bare amorphous InGaZnO4, surface Zn atom (bonded to 3 O, and to S of the adsorbate; 1.5 Å below the adsorbate-free surface's top heavy atom; one of 2 alike) beside reacted H2S (split into SH (on Zn) and H (on O)), coverage 0.86 per nm² by HSE06 ΔSCF on r²SCAN+rVV10 geometries (remark: its lab check passed, but had no case like this; one small patch, and a learned potential made the glass; other products may be lower) -> Zn 2p3/2 chemical shift referenced to the substrate's own Zn 2p3/2 line 0.24 eV
hydroxylated wurtzite ZnO(0001) (5.6 bridging OH/nm²), surface Zn atom (bonded to 4 O, and to O of the adsorbate; 1.1 Å below the adsorbate-free surface's top heavy atom) beside the adsorbed product of the step OH* + CF3COOH → O2CCF3* + H2O, 0.92 nm⁻² coverage by HSE06 ΔSCF on r²SCAN+rVV10 geometries (remark: its lab check passed, but had no case like this; the slab has an unscreened polarization field; the slab's own field lowers the top's lines by roughly 0.2 eV against the substrate's; the product may have lower forms) -> Zn 2p3/2 chemical shift referenced to the substrate's own Zn 2p3/2 line 0.56 eV